* the aqueous cleavage of the Si-C bond of Si(OH)3-CH2SiH3 (a cluster model of SiC or SiCO) by OH⁻, 2 further explicit waters, etchant at 1 mol/L, associative path: DLPNO-CCSD(T)/CBS//B3LYP-D4 plus ωB97M-V/SMD solvation (remark: this method missed its lab check) Gibbs free energy of association of the separated reactants into the reactant complex at 25 °C -18.2 kJ/mol, relative Gibbs energy of TS1 (Si-O formation, 25 °C, separated reactants taken as zero) 42.4 kJ/mol, G(adduct intermediate) − G(separated reactants) at 25 °C 17.9 kJ/mol, ΔG of TS2 vs. separated reactants (Si–C cleavage + H transfer, 25 °C) 79.1 kJ/mol, ΔGPC relative to isolated reactants (T = 25 °C) -92.7 kJ/mol